DFT results

According to r²SCAN+rVV10, the (11-22) surface of MgAuTe2 (P-3m1, No. 164) (remark: perhaps lowered by a distortion) has a surface energy of 0.27 J/m2.

At the RPBE level, the (111) surface of ZrCu4Al (F-43m, No. 216) shows an adsorption energy of C by RPBE of 2.87 eV.

According to r²SCAN+rVV10, LiAl7As6S2 (Pbam) has a net moment of 0.00 μB/atom.

At the r²SCAN+rVV10 level, the (101) surface of CaTb2Al2GeTe8 (P21/m, No. 11) shows a surface energy of 0.47 J/m2.

At the r2SCAN meta-GGA level, the (100) surface of MnRhGe (Pnma, No. 62) shows a surface energy of 1.45 J/m2.

According to HSE06 hybrid DFT, LaTh2GeSi4 (Amm2, No. 38) has a volume of 22.5 Å³/atom.

At the r²SCAN+rVV10 level, ScZr2Ru4Bi (I4/mmm) shows a density of 10.30 g/cm³, an energy above competing phases of 53 meV/atom, a cohesive energy of 6.21 eV/atom and a states at Fermi level of 0.12 per eV per atom.

According to the study of doping limits (r²SCAN+rVV10, against HSE06's band edges), NbNCl2 (C2/m, No. 12) has a n-type doping limit below the conduction-band bottom of -0.36 eV.